Within HSE12s, arsenic incorporated on the silicon sublattice (As_{Si}) in tetragonal Y2Pd5Si2 (P4/mmm) (1 in 8) is found to have a DOS within ~0.4 eV of E_F of 0.250 states/eV per atom.

A neutral zinc-on-platinum antisite defect (Zn_{Pt}) in orthorhombic IrPt2Zn (Cmmm) (32-atom cell) was studied in vdW-DF-cx, where its DOS within ~0.4 eV of E_F equals 0.702 states/eV per atom.